Simulation summary

With PBE, we obtain for an antimony-for-selenium substitution in monoclinic Zn3CdS3Se (Cm) (ε_biaxial = +1.6%, strain plane (001) in the ordered-cell basis, doping level 1/4) (remark: doubtful) a net magnetic moment of the simulation cell (spin only) of 0.111 μB and a largest local spin magnetic moment μ_spin of 0.021 μB.
Calculations on monoclinic Cd2BiSbGa2S8 (C2) with PBE+D4 (remark: doubtful: it includes the strain energy of another functional's geometry) yield an E_f of -0.5 eV atom⁻¹.
With PBE, we obtain for the (010) facet of monoclinic NiCo5Ru (Cm) (film thickness 6.3 Å) a computed VBM–CBM gap of 0.0 eV.
Calculations on cubic ordered Al0.75In0.25N (P-43m) with r2SCAN yield a volume per atom of 12 A^3/atom.